Computed values

La₂Ir₂Al (C2/c, #15)
functional: r²SCAN
La 5d PDOS per atom integrated over occupied states: 2.1
lanthanum 5d band centre (filled states only, Fermi level at zero): -2.65 eV
La 4f PDOS per atom integrated over occupied states: 0.2
lanthanum 4f band centre (filled states only, Fermi level at zero): -2.05 eV
Ir 5d PDOS per atom integrated over occupied states: 8.1
iridium 5d band centre (filled states only, Fermi level at zero): -2.63 eV

HoGa₃ (P6₃/mmc, #194)
functional: r²SCAN
Ho 5d PDOS per atom integrated over occupied states: 2.5
holmium 5d band centre (filled states only, Fermi level at zero): -2.75 eV
Ga 4s PDOS per atom integrated over occupied states: 1.1
gallium 4s band centre (filled states only, Fermi level at zero): -6.24 eV
Ga 4p PDOS per atom integrated over occupied states: 2.0
gallium 4p band centre (filled states only, Fermi level at zero): -3.47 eV

CaIrF₆ (Fm3̄m, #225)
functional: r²SCAN
Ir 5d PDOS per atom integrated over occupied states: 6.4
iridium 5d band centre (filled states only, valence band top at zero): -3.32 eV
F 2p PDOS per atom integrated over occupied states: 5.6
fluorine 2p band centre (filled states only, valence band top at zero): -4.63 eV

C₁₉H₁₃CoNO₅ (C2/c, #15)
functional: r2SCAN+rVV10
C 2p PDOS per atom integrated over occupied states: 2.6
carbon 2p band centre (filled states only, valence band top at zero): -5.99 eV
O 2p PDOS per atom integrated over occupied states: 4.7
oxygen 2p band centre (filled states only, valence band top at zero): -4.63 eV

Mn3CrSe6 (R3)
functional: r²SCAN
Mn 3d PDOS per atom integrated over occupied states: 5.3
manganese 3d band centre (filled states only, Fermi level at zero): -3.65 eV
Cr 3d PDOS per atom integrated over occupied states: 4.7
chromium 3d band centre (filled states only, Fermi level at zero): -2.46 eV
Se 4p PDOS per atom integrated over occupied states: 4.7
selenium 4p band centre (filled states only, Fermi level at zero): -3.21 eV

Fr₂CuAsBr₆ (Fm3̄m, #225)
functional: r2SCAN+rVV10
Cu 3d PDOS per atom integrated over occupied states: 9.8
copper 3d band centre (filled states only, valence band top at zero): -1.44 eV
As 4s PDOS per atom integrated over occupied states: 2.0
arsenic 4s band centre (filled states only, valence band top at zero): -10.66 eV
As 4p PDOS per atom integrated over occupied states: 2.5
Br 4p PDOS per atom integrated over occupied states: 5.5

Y₂Nb₄Al₃N₃ (C2/c, #15)
functional: r²SCAN
Y 4d PDOS per atom integrated over occupied states: 1.9
yttrium 4d band centre (filled states only, Fermi level at zero): -2.70 eV
Nb 4d PDOS per atom integrated over occupied states: 3.9
niobium 4d band centre (filled states only, Fermi level at zero): -2.95 eV
Al 3p PDOS per atom integrated over occupied states: 2.3
aluminum 3p band centre (filled states only, Fermi level at zero): -2.93 eV

EuBe₃O₄ (P6̄2c, #190)
functional: r²SCAN
Eu 5d PDOS per atom integrated over occupied states: 0.8
europium 5d band centre (filled states only, valence band top at zero): -6.01 eV
Eu 4f PDOS per atom integrated over occupied states: 6.9
europium 4f band centre (filled states only, valence band top at zero): -0.12 eV
O 2p PDOS per atom integrated over occupied states: 5.0
oxygen 2p band centre (filled states only, valence band top at zero): -6.22 eV

TlBaScCl₆ (P3̄1c, #163)
functional: r2SCAN+rVV10
Cl 3p PDOS per atom integrated over occupied states: 5.6
chlorine 3p band centre (filled states only, valence band top at zero): -1.94 eV

HfNb₄Sb₄ (I4/m, #87)
functional: r²SCAN
Hf 5d PDOS per atom integrated over occupied states: 3.0
hafnium 5d band centre (filled states only, Fermi level at zero): -1.67 eV
Nb 4d PDOS per atom integrated over occupied states: 4.4
niobium 4d band centre (filled states only, Fermi level at zero): -1.89 eV
Sb 5s PDOS per atom integrated over occupied states: 1.5
antimony 5s band centre (filled states only, Fermi level at zero): -9.52 eV

Sc₃MnCu₂ (P4/mmm, #123)
functional: r²SCAN
Sc 3d PDOS per atom integrated over occupied states: 2.0
scandium 3d band centre (filled states only, Fermi level at zero): -1.78 eV
Mn 3d PDOS per atom integrated over occupied states: 5.5
manganese 3d band centre (filled states only, Fermi level at zero): -3.15 eV
Cu 3d PDOS per atom integrated over occupied states: 9.7
copper 3d band centre (filled states only, Fermi level at zero): -3.38 eV

C16H16N4O4 (P-1)
functional: r2SCAN+rVV10
C 2p PDOS per atom integrated over occupied states: 2.6
carbon 2p band centre (filled states only, valence band top at zero): -4.60 eV
H 1s PDOS per atom integrated over occupied states: 0.6
hydrogen 1s band centre (filled states only, valence band top at zero): -6.30 eV
O 2p PDOS per atom integrated over occupied states: 4.7
oxygen 2p band centre (filled states only, valence band top at zero): -2.34 eV

La₄PdCu₃ (Pmm2, #25)
functional: r²SCAN
Cu 3d PDOS per atom integrated over occupied states: 9.7
copper 3d band centre (filled states only, Fermi level at zero): -3.20 eV

francisite (BiCu₃O₂(SeO₃)₂Cl)
functional: r2SCAN+U+rVV10
Bi 6s PDOS per atom integrated over occupied states: 1.8
bismuth 6s band centre (filled states only, valence band top at zero): -8.19 eV
Bi 6p PDOS per atom integrated over occupied states: 1.2
bismuth 6p band centre (filled states only, valence band top at zero): -4.47 eV
Cu 3d PDOS per atom integrated over occupied states: 9.2
copper 3d band centre (filled states only, valence band top at zero): -3.45 eV

Cs4AgI3 (Cmmm)
functional: r2SCAN+rVV10
Cs 5p PDOS per atom integrated over occupied states: 6.0
cesium 5p band centre (filled states only, valence band top at zero): -8.66 eV
Ag 4d PDOS per atom integrated over occupied states: 10
silver 4d band centre (filled states only, valence band top at zero): -2.74 eV
I 5p PDOS per atom integrated over occupied states: 5.8
iodine 5p band centre (filled states only, valence band top at zero): -2.16 eV

Sc3Rh5Pd2P2 (I4/mmm)
functional: r²SCAN
Sc 3d PDOS per atom integrated over occupied states: 1.8
scandium 3d band centre (filled states only, Fermi level at zero): -2.41 eV
Rh 4d PDOS per atom integrated over occupied states: 8.2
rhodium 4d band centre (filled states only, Fermi level at zero): -2.80 eV
Pd 4d PDOS per atom integrated over occupied states: 9.3
palladium 4d band centre (filled states only, Fermi level at zero): -2.75 eV

TlAcI₄ (C2/m, #12)
functional: r2SCAN+rVV10
Tl 6s PDOS per atom integrated over occupied states: 2.0
thallium 6s band centre (filled states only, valence band top at zero): -3.73 eV
Tl 6p PDOS per atom integrated over occupied states: 0.9
Ac 6d PDOS per atom integrated over occupied states: 1.7
Ac 5f PDOS per atom integrated over occupied states: 0.5
actinium 5f band centre (filled states only, valence band top at zero): -2.26 eV

alpha-KGdW₂O₈
functional: r²SCAN
W 5d PDOS per atom integrated over occupied states: 3.1
tungsten 5d band centre (filled states only, valence band top at zero): -3.74 eV
O 2p PDOS per atom integrated over occupied states: 4.8
oxygen 2p band centre (filled states only, valence band top at zero): -1.99 eV

BaIrPdGa₂ (P4/nmm, #129)
functional: r²SCAN
Ba 5p PDOS per atom integrated over occupied states: 5.9
barium 5p band centre (filled states only, Fermi level at zero): -13.22 eV
Ir 5d PDOS per atom integrated over occupied states: 8.3
iridium 5d band centre (filled states only, Fermi level at zero): -2.32 eV
Pd 4d PDOS per atom integrated over occupied states: 9.4
palladium 4d band centre (filled states only, Fermi level at zero): -3.25 eV

Ho₄RhIn (F4̄3m, #216)
functional: r²SCAN
In 5p PDOS per atom integrated over occupied states: 2.4
indium 5p band centre (filled states only, Fermi level at zero): -2.24 eV

Ba₂AsN₂ (C2/m, #12)
functional: r2SCAN+rVV10
Ba 5p PDOS per atom integrated over occupied states: 6.0
barium 5p band centre (filled states only, valence band top at zero): -13.27 eV
As 4s PDOS per atom integrated over occupied states: 1.8
arsenic 4s band centre (filled states only, valence band top at zero): -8.80 eV
As 4p PDOS per atom integrated over occupied states: 4.8
arsenic 4p band centre (filled states only, valence band top at zero): -0.83 eV

Hf₂FeAs₂ (P6₃/mmc, #194)
functional: r²SCAN
As 4p PDOS per atom integrated over occupied states: 3.8
arsenic 4p band centre (filled states only, Fermi level at zero): -4.48 eV

Ba₂TeS (R3m, #160)
functional: r2SCAN+rVV10
S 3p PDOS per atom integrated over occupied states: 5.5
sulfur 3p band centre (filled states only, valence band top at zero): -1.70 eV

Cs3Zr2P5S18 (Cc)
functional: r2SCAN+rVV10
Cs 5p PDOS per atom integrated over occupied states: 6.0
cesium 5p band centre (filled states only, valence band top at zero): -7.25 eV
Zr 4d PDOS per atom integrated over occupied states: 2.6
P 3p PDOS per atom integrated over occupied states: 2.8
S 3p PDOS per atom integrated over occupied states: 4.6
sulfur 3p band centre (filled states only, valence band top at zero): -2.16 eV